First-principles data

transition-state theory on optB88-vdW//r²SCAN+rVV10 gives (cyclopentadienyl)tris(dimethylamido)hafnium adsorbed on a full inhibitor layer of butyl(dimethylamino)dimethylsilane (bound by SiMe2(nBu)(NMe2) + H* → SiC6H15* + C2H7N; 2.1 per nm²), less one molecule per cell, on a-SiO<sub>2</sub> with a surface OH coverage of 4.1 per nm² (1.45 nm² cell, gas at 10 Pa) (remark: not checked against measurements; one patch of a glass that a learned potential made; the slab has a lower form; with estimated vibrations) a log10 of the equilibrium fractional coverage by the intact molecule at 250 °C, ignoring reactions of -3.2.
transition-state theory on rev-vdW-DF2//r²SCAN+rVV10 gives methoxo(methyl)bis(methylcyclopentadienyl)hafnium adsorbed on a full inhibitor layer of pyridine (bound by pyridine → pyridine*; 2.5 per nm²), less one molecule per cell, on Ru(0001) (clean surface) (1.57 nm² cell, gas at 10 Pa) (remark: not checked against measurements; with estimated vibrations) a log10 of the equilibrium fractional coverage by the intact molecule at 250 °C, ignoring reactions of -4.7.
transition-state theory on r²SCAN+rVV10 predicts that MoCl5 adsorbed on a full inhibitor layer of butanal (bound by butanal → C4H7O* + ½ H2; 5.6 per nm²), less one molecule per cell, on bare TiN(100) slab (1.78 nm² cell, gas at 10 Pa) (remark: not checked against measurements; its electronic state is in doubt; the adsorbed precursor is ionized, so this holds only at about one per cell; with estimated vibrations) has a log10 of the equilibrium fractional coverage by the intact molecule at 400 °C, ignoring reactions of -0.5.
transition-state theory on r²SCAN+rVV10 gives MoO2Br2 adsorbed on Co(0001) (clean surface) (0.84 nm² cell, gas at 10 Pa) (remark: the adsorbed molecule has a nearly broken bond) a log10 of the equilibrium fractional coverage by the intact molecule at 250 °C, ignoring reactions of 0.0.
transition-state theory on rev-vdW-DF2//r²SCAN+rVV10 gives MoOF4 adsorbed on a full inhibitor layer of acetylacetone (enol) (bound by Hacac → C5H7O2* + ½ H2; 2.7 per nm²), less one molecule per cell, on W(110) (clean surface) (1.48 nm² cell, gas at 10 Pa) (remark: not checked against measurements; its electronic state is in doubt; with estimated vibrations) a log10 of the equilibrium fractional coverage by the intact molecule at 400 °C, ignoring reactions of 0.0.
transition-state theory on HSE06-D3(BJ)//r²SCAN+rVV10 gives tris(acetylacetonato)ruthenium adsorbed on amorphous WO<sub>3</sub> with an OH density of 4.1 nm⁻², as a model of native W oxide (1.46 nm² cell, gas at 10 Pa) (remark: not checked against measurements; one patch of a glass that a learned potential made) a log10 of the equilibrium fractional coverage by the intact molecule at 250 °C, ignoring reactions of -2.6.
transition-state theory on r²SCAN+rVV10 predicts that bis(cyclopentadienyl)dihydridomolybdenum adsorbed on a full inhibitor layer of bis(dimethylamino)dimethylsilane (bound by SiMe2(NMe2)2 + H* → SiC4H12N* + C2H7N; 1.8 per nm²) on amorphous Al2O3 with 7.2 OH per nm² (1.11 nm² cell, gas at 10 Pa) (remark: not checked against measurements; one patch of a glass that a learned potential made; the slab has a lower form; with estimated vibrations) has a log10 of the equilibrium fractional coverage by the intact molecule at 250 °C, ignoring reactions of -8.3.
transition-state theory on HSE06-D3(BJ)//r²SCAN+rVV10 predicts that BCl3 adsorbed on amorphous Si2N2O with 1.7 NH2, 3.4 OH and 3.4 NH per nm² (1.18 nm² cell, gas at 10 Pa) (remark: not checked against measurements; includes a surface proton's move; one patch of a glass that a learned potential made; the slab has a lower form) has a log10 of the equilibrium fractional coverage by the intact molecule at 250 °C, ignoring reactions of 0.0.